First-principles data

- NaCl-type potassium iodide: BLYP zone-center TO phonon frequency 77.5 1/cm [experimental value: zone-centre TO phonon = 102 cm⁻¹ (NaCl type)]
- CsCl-type thallous iodide (#221): r²SCAN+D4 zone-center TO phonon frequency 24.6 1/cm [experimental value: zone-centre TO phonon = 52 cm⁻¹ (CsCl type)]
- zinc-blende indium(III) antimonide: r²SCAN0 zone-center TO phonon frequency 183 1/cm [experimental value: zone-centre TO phonon = 179 cm⁻¹ (cubic)]
- cubic strontium dichloride: SCAN zone-center TO phonon frequency 151 1/cm [experimental value: zone-centre TO phonon = 147 cm⁻¹ (fluorite)]
- rock-salt potassium fluoride: r²SCAN0 zone-center TO phonon frequency 197 1/cm [experimental value: zone-centre TO phonon = 190 cm⁻¹ (cubic)]
- B3 aluminium antimonide: r²SCAN+D4 zone-center TO phonon frequency 318 1/cm [experimental value: zone-centre TO phonon = 318.8 cm⁻¹ (zincblende, 300 K, infrared reflection or Raman)]
- tetragonal bismuthyl chloride: revPBE+D3 (remark: the highest polar mode's) zone-center TO phonon frequency 466 1/cm
- layered lithium cobaltate: r²SCANh (remark: the highest polar mode's) zone-center TO phonon frequency 622 1/cm
- B1 calcia: vdW-DF2 zone-center TO phonon frequency 263 1/cm [experimental value: zone-centre TO phonon = 295 cm⁻¹]
- scheelite-type barium molybdate(VI) (#88): r²SCAN0 (remark: the highest polar mode's) zone-center TO phonon frequency 843 1/cm
- rock-salt europium(II) telluride (#225): rVV10 zone-center TO phonon frequency 114 1/cm [experimental value: zone-centre TO phonon = 111.7 cm⁻¹ (2 K, IR measurements)]
- rhombohedral antimony tritelluride (#166): HSE06 (remark: the highest polar mode's) zone-center TO phonon frequency 165 1/cm
- ilmenite nickel titanium oxide (#148): HSE06+D3 (remark: D3 may have made this false; the highest polar mode's) zone-center TO phonon frequency 715 1/cm
- orthorhombic caesium sulphate: B3LYP (remark: the highest polar mode's) zone-center TO phonon frequency 1116 1/cm
- TlCl (Pm-3m): vdW-DF-cx zone-center TO phonon frequency 62.0 1/cm [experimental value: zone-centre TO phonon = 60.4 cm⁻¹ (low temperature)]
- rock-salt rubidium fluoride: LAK zone-center TO phonon frequency 172 1/cm [experimental value: zone-centre TO phonon = 154 cm⁻¹]